DFT results

Hf3ZrO8 in P-42m by PBE (remark: doubtful) → orientationally averaged effective hole mass (harmonic average) 1.279 m₀
ordered Sn0.875Ge0.125O in Cm by rSCAN → orientationally averaged effective hole mass (harmonic average) 0.989 m₀
AuSbSSe in R3m, at 2 gigapascals by PBEsol → orientationally averaged effective hole mass (harmonic average) 0.439 m₀
LaSc2S4Br in P4/mmm, strained +1.5% in shear between [001] and [100] by PBEsol → orientationally averaged effective hole mass (harmonic average) 0.612 m₀, total energy per atom referenced to zero strain 0.135 meV/atom, shear stress σs 0.101 GPa